formula & symmetry & case & functional & remark & result \\
\hline
rock-salt YAs & Fm-3m & (001) surface, 14.6 Å film & DFT (PBE) & - & density of states within about 0.2 eV of the Fermi level 0.096 states/eV per atom \\
tetragonal RuCu$_{2}$ & I4/mmm & (001)-oriented surface, 5.8 Å film & DFT (PBE) & - & density of states within about 0.2 eV of the Fermi level 0.895 states/eV per atom \\
orthorhombic NbW$_{2}$ & Fmmm & - & DFT (r2SCAN) & - & density of states within about 0.2 eV of the Fermi level 0.433 states/eV per atom; mean Fermi velocity 7.926 10⁵ m/s \\
CrPAs & C2/m & (100) surface, 7.3 Å film & DFT (PBE) & doubtful & density of states within about 0.2 eV of the Fermi level 0.706 states/eV per atom \\
HfN & P63/mmc & (10-10) surface, 13.6 Å film & DFT (r2SCAN) & - & density of states within about 0.2 eV of the Fermi level 0.312 states/eV per atom \\
monoclinic NiAgCu$_{2}$ & P2$_{1}$/m & (010)-oriented surface, 4.0 Å film & r2SCAN+rVV10 & doubtful & density of states within about 0.2 eV of the Fermi level 0.646 states/eV per atom \\
VCr3B3C & Amm2 & (010) surface, 4.4 Å film & DFT-LDA & doubtful & density of states within about 0.2 eV of the Fermi level 1.033 states/eV per atom \\
In$_{2}$Sn & - & (001)-oriented slab, about 7 Å thick ({110} on the underlying tetragonal axes), with Cd for the outermost In & revPBE & - & density of states within about 0.2 eV of the Fermi level 0.526 states/eV per atom \\